DFT results

- W2TiS2Se4 (P3m1), -3.6% uniaxial strain along [11-20], other dimensions held: r2SCAN+D3(BJ) mean distance to the nearest neighbour 2.477 Å, shortest distance from S to its first shell of neighbours 2.405 Å, longest distance from S to its first shell of neighbours 2.420 Å
- Si₃Sb₄ (C2/m, no. 12), at p = 7.5 GPa: PBEsol reflectance at 589 nm 79.45 %, refractive index at 589 nm 3.298, extinction coefficient at 589 nm 6.761, refractive index at 193 nm 0.395, extinction coefficient at 193 nm 2.602
- ruthenium telluride (Ru₂Te₃) (R-3, no. 148): PBEsol volume 21.9 Å³/atom
- intermetallic Ta₄Ir₃ (P6/mmm, no. 191), constrained to the Ta₄Co₃ lattice: AM05 density of states within about 0.2 eV of the Fermi level 0.720 states/eV per atom
- lead zirconium tin oxide (Pb₂ZrSnO₆) (P4/mmm, no. 123): DD-r2SCANH computed band gap 3.93 eV
- ZrIr₂SiGe (I4mm, no. 107): PET-OMat-S (machine-learned potential) shear modulus (Hill average) 62.95 GPa, Young's modulus (Hill average) 169.6 GPa, elastic constant C11 279.1 GPa, elastic constant C12 153.8 GPa, elastic constant C13 121.9 GPa, elastic constant C33 308.5 GPa
- intermetallic Zr₂TiCo₃Cu₆ (Fmmm, no. 69), biaxially strained by -1.6% in the (001) plane: HISS density of states within about 0.4 eV of the Fermi level 0.246 states/eV per atom
- Ru₃Si₂B₂ (Cmmm, no. 65): PET-MAD-S 1.6 (machine-learned potential) (remark: without LO-TO splitting) top optical phonon 1055 cm-1
- intermetallic FeCoNi₃ (R3m, no. 160), at p = 8 GPa: PBEsol net moment 1.17 μB/atom
- zirconium tantalum cobalt silicide (ZrTaCoSi₂) (I-4m2, no. 119): WC density of states within about 0.2 eV of the Fermi level 0.708 states/eV per atom, spin polarisation near the Fermi level -1.83 %, largest spin moment on one atom 1.067 μB
- MgZn2Se3 (I-4m2): HSE06@PBE computed smallest direct gap 2.670 eV
- GaB₂As₂Sb (Imm2, no. 44), biaxially strained by +1% in the (100) plane: r²SCAN lattice constant a 3.609 Å, lattice constant b 11.31 Å, lattice constant c 5.313 Å, density 5.555 g/cm³, mean distance to the nearest neighbour 2.194 Å, shortest distance from B to its first shell of neighbours 2.100 Å